r2SCAN+rVV10 run on silicon adatom on magnesium (0001) finished: closest Mg separation at the energetically most favourable adsorption site = 2.58 Å, Δz from the clean surface's topmost atom, at the most stable binding site = 1.64 Å, absolute value of the Hirshfeld-projected spin moment on the adatom, most stable site = 0.00 μ_B